DFT results

Q: What does r2SCAN+rVV10 give for the reaction [C4H9S]* + LaCp3 → C5H5* + [C4H9S]La(C5H5)2 (LaCp3 = tris(cyclopentadienyl)lanthanum) at a full inhibitor layer of butanethiol (bound by BuSH + OH* → C4H9S* + H2O; 3.3 per nm²), less one molecule per cell, on amorphous HfO₂ surface bearing 6.7 OH groups per nm² (slab cell with a surface area of 1.19 nm²) (remark: not checked against measurements; one patch of a glass that a learned potential made)?
A: The reaction energy including product desorption, relative to the separated reactants is 2.04 eV.

Q: What does transition-state theory on rev-vdW-DF2//r2SCAN+rVV10 give for the reaction Ru(acac)2(CO)2 → Ru(acac)2(CO)* + CO (Ru(acac)2(CO)2 = bis(acetylacetonato)dicarbonylruthenium) at a full inhibitor layer of acetic acid (bound by AcOH + OH* → C2H3O2* + H2O; 0.7 per nm²) on methylated a-SiO₂ representing SiOCH, with surface densities of 2.8 nm⁻² for Si-CH₃ and 1.4 nm⁻² for OH (1.45 nm² surface unit cell, gas-phase pressure of 10 Pa) (remark: not checked against measurements; crowded by its periodic images; one patch of a glass that a learned potential made; the slab may have a lower form; with estimated vibrations)?
A: The log10(net TOF / s⁻¹) at 150 °C, without competing reactions is -20.4, the log10(net TOF / s⁻¹) at 250 °C, without competing reactions is -17.2 and the log10(net TOF / s⁻¹) at 350 °C, without competing reactions is -14.9.

Q: What does r2SCAN+rVV10 give for the reaction C9H13O3Si* + H2 → SiPh(OMe)3 + H* at a full inhibitor layer of trimethoxy(phenyl)silane (bound by SiPh(OMe)3 → SiC9H13O3* + ½ H2; 1.3 per nm²) on bare W(110) slab (slab cell with a surface area of 1.48 nm²) (remark: some of the layer's molecules broke further as it was packed)?
A: The lower bound for the imaginary normal-mode frequency of the first-order saddle point is 523 cm⁻¹ and the zero-point energy difference between the transition state and the separated reactants is 0.06 eV.

Q: What does r2SCAN+rVV10 give for the reaction MoO2Cl2 → MoO2Cl2* (between the inhibitors) at a full inhibitor layer of CF3C2H4SH (bound by CF3C2H4SH → C3H4SF3* + ½ H2; 5.9 per nm²) on bare Mo(110) (1.54 nm² cell) (remark: not checked against measurements; the inhibitors move aside, over an unknown barrier; the top may be a constrained point on the way into the layer)?
A: The apparent barrier (transition state vs. separated reactants) is 2.65 eV and the transition-state energy relative to the adsorbed state is 2.98 eV.

Q: What does rev-vdW-DF2//r2SCAN+rVV10 give for the reaction Ru(dmbd)(CO)3 → Ru(dmbd)(CO)2* + CO (Ru(dmbd)(CO)3 = tricarbonyl(2,3-dimethylbutadiene)ruthenium) on β-Si₃N₄(0001) (surface coverage per nm²: 6.0 Cl, 6.0 NH) (slab cell with a surface area of 1.50 nm²) (remark: r2SCAN+rVV10 missed its lab check on barriers)?
A: The transition-state energy relative to the adsorbed state is 1.66 eV and the apparent barrier (transition state vs. separated reactants) is 1.25 eV.

Q: What does transition-state theory on r2SCAN+rVV10 give for the reaction RuO4 → RuO4* (between the inhibitors) at a full inhibitor layer of 1-hexyne (bound by BuCCH → C6H9* + ½ H2; 6.3 per nm²), less one molecule per cell, on bare Ru(0001) slab (1.57 nm² surface unit cell, gas-phase pressure of 10 Pa) (remark: not checked against measurements; from a constrained structure, not a true saddle; the adsorbed precursor is ionized, so this holds only at about one per cell; the top may be a constrained point on the way into the layer; with estimated vibrations)?
A: The log10 of the attempt frequency for reaction from the adsorbed state in s⁻¹ at 250 °C is 12.1 and the base-10 logarithm of the unimolecular rate constant from the adsorbed state in s⁻¹ at 250 °C is 9.9.

Task: estimate the transition-state theory on r2SCAN+rVV10 result for the reaction 2 C2H5S* → C4H10S* + S* at a full inhibitor layer of ethanethiol (bound by EtSH → C2H5S* + ½ H2; 5.0 per nm²) on pristine TiN(100) (slab cell with a surface area of 1.78 nm²) (remark: this method missed its lab check on layers' densities and losses; other bonds change too; the loss may only thin the layer; the product can fall back, so it assumes a further step that takes 1 s; the products may lie far above their lowest places; with estimated vibrations).
Answer: log10(net TOF / s⁻¹) at 150 °C, without competing reactions -4.5, log10(net TOF / s⁻¹) at 250 °C, without competing reactions -1.4, log10(net TOF / s⁻¹) at 350 °C, without competing reactions -0.9 and log10(net TOF / s⁻¹) at 450 °C, without competing reactions -0.8

Task: estimate the optB88-vdW//r2SCAN+rVV10 result for the reaction [C6H6N]* + Ru(EtCp)2 → EtCp* + [C6H6N]Ru(EtCp) (Ru(EtCp)2 = bis(ethylcyclopentadienyl)ruthenium) at a full inhibitor layer of aniline (bound by aniline → C6H6N* + ½ H2; 3.9 per nm²) on bare Cu(100) slab (slab cell with a surface area of 1.01 nm²) (remark: not checked against measurements; a surface atom is drawn up, over an unknown barrier).
Answer: reaction energy including product desorption, relative to the separated reactants 2.99 eV